HSE06 predicts that the Mn-Pd-Pt-Ni compound MnPd₂PtNi₄ (space group P4/mmm, no. 123) has a volume per atom of 13.6 Å^3/atom.

rev-vdW-DF2 predicts that TiSTe (space group P3m1, no. 156) has a DOS near EF (about ±0.2 eV) of 0.463 states/eV per atom.

GGA-PBEsol predicts that Ba₃La₃LuO₉ (barium lanthanum lutetium oxide) (space group R3, no. 146) has a directionally averaged hole effective mass (harmonic mean) of 1.504 m_e.

HSE06 gives the Mg-Ir-Rh-Zn compound Mg₂IrRhZn₄ (space group Amm2, no. 38) a DOS near EF (about ±0.2 eV) of 0.279 states/eV per atom.